Calculations on the Ba-Pd-Ag compound Ba3Pd7Ag2 [R-3m, #166] with r²SCAN yield a states at the Fermi level per eV per atom of its element (Ba 5d) of 0.16, a states at the Fermi level per eV per atom of its element (Pd 4d) of 0.12 and a states at the Fermi level per eV per atom of its element (Ag 4d) of 0.018.
With r²SCAN, we obtain for YbPdH3 (ytterbium palladium hydride) [Pm-3m, #221] a states at the Fermi level per eV per atom of its element (Yb 5d) of 0.24, a states at the Fermi level per eV per atom of its element (Yb 4f) of 0.72, a states at the Fermi level per eV per atom of its element (Pd 4d) of 0.16 and a states at the Fermi level per eV per atom of its element (H 1s) of 0.041.
Calculations on FeSiP6 [C2/m] with r²SCAN yield a states at the Fermi level per eV per atom of its element (Fe 3d) of 0.046, a states at the Fermi level per eV per atom of its element (Si 3p) of 0.001 and a states at the Fermi level per eV per atom of its element (P 3p) of 0.017.
Calculations on Ni4PdAlAs [P4/mmm] with r²SCAN yield a states at the Fermi level per eV per atom of its element (Ni 3d) of 0.15, a states at the Fermi level per eV per atom of its element (Pd 4d) of 0.074, a states at the Fermi level per eV per atom of its element (Al 3p) of 0.11, a states at the Fermi level per eV per atom of its element (As 4s) of 0.012 and a states at the Fermi level per eV per atom of its element (As 4p) of 0.11.
Calculations on La3PdSi2 (lanthanum palladium silicide) [Pnma, #62] with r²SCAN yield a states at the Fermi level per eV per atom of its element (La 5d) of 0.58, a states at the Fermi level per eV per atom of its element (La 4f) of 0.052, a states at the Fermi level per eV per atom of its element (Pd 4d) of 0.12 and a states at the Fermi level per eV per atom of its element (Si 3p) of 0.20.
With r²SCAN, we obtain for ordered ScSb0.8As0.2 [I4/mmm, #139] a states at the Fermi level per eV per atom of its element (Sc 3d) of 0.18, a states at the Fermi level per eV per atom of its element (Sb 5s) of 0.001, a states at the Fermi level per eV per atom of its element (Sb 5p) of 0.086, a states at the Fermi level per eV per atom of its element (As 4s) of 0.00 and a states at the Fermi level per eV per atom of its element (As 4p) of 0.052.
With r²SCAN, we obtain for Nb2WB2 (niobium tungsten boride) [P4/mbm, #127] a states at the Fermi level per eV per atom of its element (Nb 4d) of 0.29, a states at the Fermi level per eV per atom of its element (W 5d) of 0.45 and a states at the Fermi level per eV per atom of its element (B 2p) of 0.078.
With r2SCAN+rVV10, we obtain for Sr2Pt2Sb (strontium platinum antimonide) [Immm, #71] a states at the Fermi level per eV per atom of its element (Sr 4d) of 0.13, a states at the Fermi level per eV per atom of its element (Pt 5d) of 0.13, a states at the Fermi level per eV per atom of its element (Sb 5s) of 0.033 and a states at the Fermi level per eV per atom of its element (Sb 5p) of 0.19.
With r²SCAN, we obtain for NbFeRh2 [P4/mmm] a states at the Fermi level per eV per atom of its element (Nb 4d) of 0.40, a states at the Fermi level per eV per atom of its element (Fe 3d) of 0.76 and a states at the Fermi level per eV per atom of its element (Rh 4d) of 0.27.
With r²SCAN, we obtain for the Ru-Be compound Ru2Be3 [P4/mbm, #127] a states at the Fermi level per eV per atom of its element (Ru 4d) of 0.13.
With r²SCAN, we obtain for the Ir-Mo-In compound Ir2MoIn [P4/mmm, #123] a states at the Fermi level per eV per atom of its element (Ir 5d) of 0.39, a states at the Fermi level per eV per atom of its element (Mo 4d) of 0.78, a states at the Fermi level per eV per atom of its element (In 5s) of 0.020 and a states at the Fermi level per eV per atom of its element (In 5p) of 0.14.
Calculations on Sr2Ni3IrSb4 (strontium nickel iridium antimonide) [P-4m2, #115] with r²SCAN yield a states at the Fermi level per eV per atom of its element (Sr 4d) of 0.40, a states at the Fermi level per eV per atom of its element (Ni 3d) of 0.73, a states at the Fermi level per eV per atom of its element (Ir 5d) of 1.22, a states at the Fermi level per eV per atom of its element (Sb 5s) of 0.065 and a states at the Fermi level per eV per atom of its element (Sb 5p) of 0.41.
With r²SCAN, we obtain for SrIr2Ge2 (strontium iridium germanide) [I4/mmm, #139] a states at the Fermi level per eV per atom of its element (Sr 4d) of 0.18, a states at the Fermi level per eV per atom of its element (Ir 5d) of 0.23, a states at the Fermi level per eV per atom of its element (Ge 4s) of 0.033 and a states at the Fermi level per eV per atom of its element (Ge 4p) of 0.16.
With r²SCAN, we obtain for CuInGa3 [P21/m] a states at the Fermi level per eV per atom of its element (Cu 3d) of 0.095, a states at the Fermi level per eV per atom of its element (In 5s) of 0.14, a states at the Fermi level per eV per atom of its element (In 5p) of 0.25, a states at the Fermi level per eV per atom of its element (Ga 4s) of 0.11 and a states at the Fermi level per eV per atom of its element (Ga 4p) of 0.22.
Calculations on MgInSn2Se5 [Cmc21] with r2SCAN+rVV10 yield a states at the Fermi level per eV per atom of its element (In 5s) of 0.002, a states at the Fermi level per eV per atom of its element (In 5p) of 0.004, a states at the Fermi level per eV per atom of its element (Sn 5s) of 0.17, a states at the Fermi level per eV per atom of its element (Sn 5p) of 0.10 and a states at the Fermi level per eV per atom of its element (Se 4p) of 0.18.
Calculations on ordered Ba2.5Sr0.5Zn2 [P4/mmm, #123] with r²SCAN yield a states at the Fermi level per eV per atom of its element (Ba 5d) of 0.94, a states at the Fermi level per eV per atom of its element (Sr 4d) of 0.75 and a states at the Fermi level per eV per atom of its element (Zn 3d) of 0.005.
Calculations on the Ca-Au-Zn-Sn compound Ca2Au3ZnSn4 [P-4m2, #115] with r²SCAN yield a states at the Fermi level per eV per atom of its element (Ca 3d) of 0.19, a states at the Fermi level per eV per atom of its element (Au 5d) of 0.081, a states at the Fermi level per eV per atom of its element (Zn 3d) of 0.010, a states at the Fermi level per eV per atom of its element (Sn 5s) of 0.045 and a states at the Fermi level per eV per atom of its element (Sn 5p) of 0.39.
Calculations on Mo5Ge3 (molybdenum germanide) [I4/mcm, #140] with r²SCAN yield a states at the Fermi level per eV per atom of its element (Mo 4d) of 0.78, a states at the Fermi level per eV per atom of its element (Ge 4s) of 0.006 and a states at the Fermi level per eV per atom of its element (Ge 4p) of 0.062.
With r2SCAN+rVV10, we obtain for Ga2GePo [I-42d, #122] a states at the Fermi level per eV per atom of its element (Ga 4s) of 0.00, a states at the Fermi level per eV per atom of its element (Ga 4p) of 0.00, a states at the Fermi level per eV per atom of its element (Ge 4s) of 0.00, a states at the Fermi level per eV per atom of its element (Ge 4p) of 0.002 and a states at the Fermi level per eV per atom of its element (Po 6p) of 0.002.
Calculations on SrAgGe (strontium silver germanide) [P-6m2, #187] with r²SCAN yield a states at the Fermi level per eV per atom of its element (Sr 4d) of 0.28, a states at the Fermi level per eV per atom of its element (Ag 4d) of 0.072, a states at the Fermi level per eV per atom of its element (Ge 4s) of 0.012 and a states at the Fermi level per eV per atom of its element (Ge 4p) of 0.66.
With r²SCAN, we obtain for the La-Au-Zn compound La4AuZn [Pnma, #62] a states at the Fermi level per eV per atom of its element (La 5d) of 1.07, a states at the Fermi level per eV per atom of its element (La 4f) of 0.12, a states at the Fermi level per eV per atom of its element (Au 5d) of 0.076 and a states at the Fermi level per eV per atom of its element (Zn 3d) of 0.016.
With r²SCAN, we obtain for the Ti-Mo-Cu compound Ti2MoCu [P4/mmm, #123] a states at the Fermi level per eV per atom of its element (Ti 3d) of 1.05, a states at the Fermi level per eV per atom of its element (Mo 4d) of 0.68 and a states at the Fermi level per eV per atom of its element (Cu 3d) of 0.17.
With r2SCAN+rVV10, we obtain for Pd5RhSe12 [C2/m] a states at the Fermi level per eV per atom of its element (Pd 4d) of 0.055, a states at the Fermi level per eV per atom of its element (Rh 4d) of 0.16 and a states at the Fermi level per eV per atom of its element (Se 4p) of 0.20.
With r²SCAN, we obtain for Y11Al2Ge8 (yttrium aluminum germanide) [I4/mmm, #139] a states at the Fermi level per eV per atom of its element (Y 4d) of 0.51, a states at the Fermi level per eV per atom of its element (Al 3p) of 0.30, a states at the Fermi level per eV per atom of its element (Ge 4s) of 0.008 and a states at the Fermi level per eV per atom of its element (Ge 4p) of 0.12.